With harmonic transition-state theory on r²SCAN+rVV10//rev-vdW-DF2, we obtain for Ru(acac)3* ⟶ Ru(CH₃C(O)CHC(CH₂)O)(acac)2* + H* over Ru(101̄5) at a precoverage of 5.9 Si nm⁻² (1.69 nm² cell, acac: acetylacetonate) (remark: the same calculation in rev-vdW-DF2 missed its lab check on clean surfaces' barriers; may be too fast, as any rise to the separated fragments isn't counted) a log10 of the forward rate coefficient in s⁻¹ at 200 °C of 11.8, a log10 of the forward rate coefficient in s⁻¹ at 300 °C of 12.1, a log10 of the forward rate coefficient in s⁻¹ at 400 °C of 12.4 and a reactive sticking coefficient at 300 °C (log10) of 0.0.
With harmonic transition-state theory on RPBE//rev-vdW-DF2, we obtain for the reaction (CH3)2NNH2* → CH3N(CH2)NH2* + H* on Rh(111) precovered with 2.5 Me-amd per nm² (1.57 nm² cell, Me-amd: N,N'-dimethylacetamidinate) (remark: may be too fast, as any rise to the separated fragments isn't counted; the reactant is unbound in this method, so this means little) a log10 of the forward rate coefficient in s⁻¹ at 200 °C of 6.6, a log10 of the forward rate coefficient in s⁻¹ at 300 °C of 7.7 and a log10 of the forward rate coefficient in s⁻¹ at 400 °C of 8.5.